Q: What does r²SCAN on r²SCAN+rVV10 geometries give for the reaction Si-O + HBr → Si-Br + H-O of one molecule with one Si-O bond in x = 1.75 composition of a-SiOₓ modeled by Si40O70 (for one 1.64 Å Si–O bond selected for low product energy, attacked Si coordinated by 4 O, leaving O by 2 Si, Si–O–Si angle 128°) (remark: barely checked against measurements; the glass is a bond-switching model; other bonds change too; probably about 0.2 eV too low, to judge by coupled cluster on molecules; a higher saddle may lie on the way)?
A: The relative TS energy ΔE_TS (w.r.t. the gas-phase reactant and guest-free glass) is 2.86 eV and the transition-state energy above the molecule's lowest state beside the bond is 2.66 eV.